r2SCAN+D3(BJ) predicts that BrClIY (No. 2) has a calculated band gap Eg of 2.95 eV. DFT-PBEsol gives ordered In₀.₅Al₀.₅Sb (No. 160) (biaxially strained by +1% in the (0001) plane) a calculated band gap Eg of 0.36 eV.